First-principles data

| compound | space group | system | method | ε(0/+1) − Ev [eV] | Ec − ε(0/+1) [eV] |
|---|---|---|---|---|---|
| Na2Li(NH2)3 | #84 | Li_{i} | HSE06 | 3.96 | 0.03 |